Computed values

LuZr2Be3B3 [P-6m2] by r2SCAN meta-GGA -> share of sunlight that a flat surface absorbs 42 %, plasmonic quality −ε1/ε2 at 633 nm 0.40, reflectance at 633 nm 59 %
Zr$_{2}$P$_{3}$S [P4mm] by r2SCAN+rVV10 -> highest plasma frequency of any direction 5.99 eV, difference between the highest and the lowest plasma frequency 4.85 eV
KNaBi$_{2}$ [P4/mmm] by r2SCAN+rVV10, for the best-conducting or the mean polarisation (remark: above a zero of ε1 at 4.83 eV that is too damped to count) -> energy of the lowest plasmon for the best-conducting or the mean polarisation 10.62 eV
In$_{2}$AsSeI [Pmn2$_{1}$] by r2SCAN+rVV10, averaged at 300 K -> mean hole mass 1.00 mₑ
Cu3TaTe4 [P-43m] by HSE06 hybrid DFT -> net moment 0.00 μB/atom
Ca$_{2}$YH$_{2}$F$_{5}$ [P3m1] by r2SCAN meta-GGA -> net moment 0.00 μB/atom
NaMgSbO$_{4}$ [Imma] by r2SCAN meta-GGA -> energy of formation -2.08 eV/atom
Ag$_{2}$PbGeS$_{4}$ [Ama2] by HSE06 hybrid DFT -> energy of formation -0.38 eV/atom; vs expt.: Ag2PbGeS4 (phase not stated): formation enthalpy -0.3933 eV/atom (298 K, saturated solid solution based on the compound, extrapolated from 240-290 C, EMF)
CsCuS$_{2}$ [Cmcm] by r2SCAN meta-GGA -> energy of formation -0.70 eV/atom
NiCuBe2 [P4/mmm] by r2SCAN meta-GGA (remark: the magnetic order is undecided) -> largest atomic moment 0.26 μB, magnetisation 0.00 T, size of the spin polarisation at Fermi level 0.0 %, lead of parallel spins over the best other order -2.5 meV per magnetic atom
Zr$_{3}$Ni$_{3}$Sb$_{4}$ [I-43d], element: Sb by a learned potential, harmonic, on a structure that the potential relaxed and DFT didn't -> lowest optical phonon at Γ (negative if imaginary) by a learned potential 95 cm⁻¹, highest phonon at Γ without the LO shift by a learned potential 287 cm⁻¹, lowest phonon among the waves that double the cell (negative if imaginary) by a learned potential 67 cm⁻¹, most imaginary phonon (negative, or 0 if there is none) by a learned potential 0 cm⁻¹, top of the phonon spectrum by a learned potential 288 cm⁻¹, mean phonon frequency by a learned potential 166 cm⁻¹
HgNbO3 [I4122] by r2SCAN meta-GGA -> volume 15.3 Å³/atom
Sc$_{2}$Cu$_{2}$In [P4/mbm] by r2SCAN meta-GGA -> volume 17.9 Å³/atom
Li3CuO2 [Ibam] by r2SCAN meta-GGA -> net moment 0.00 μB/atom
Ti3TcC2As2 [P3m1] by DFT (PBEsol) -> energy of formation -0.75 eV/atom
alpha-zirconium nitride iodide by r2SCAN+rVV10 -> mean electron mass 0.47 m_e